First-principles data

In2CuGa3O6 [C2/m] (-3% biaxial strain in the (001) plane) was studied in r2SCAN, where its maximum first-shell bond length around oxygen equals 2.223 Å and its strain perpendicular to the (001) plane equals 1.093 %.
NbSi2 [Cmcm] was studied in PBEsol (remark: without LO-TO splitting), where its ω_max(Γ) equals 444 cm^-1.
Within HSE06, Na₂GaAlO₄ [I4̄] is found to have a calculated VBM–CBM gap of 5.3 eV.
ScZr₄TaSi₄ [P4/m] was studied in r2SCAN, where its intrinsic resistivity at 300 K equals 59 micro-ohm cm.
Within LDA, TiSi₃C₄ [Pmm2] (ε_biax = +0.5% in the (001) plane) is found to have an energy difference ΔE with respect to the unstrained lattice of 0.575 meV atom⁻¹ and an average of the two in-plane principal stresses (tension taken as positive) of 1.718 GPa.
YScIn₂N₄ [I4̄m2] was studied in PBEsol, where its atomic volume equals 13 Å³/atom.
Within PBEsol, Mg₂PbSeS₂ [C2/m] is found to have a B0 of 66 GPa.
Sr₂CuS₃ [Immm] was studied in r2SCAN, where its formation enthalpy equals -1.7 eV per atom.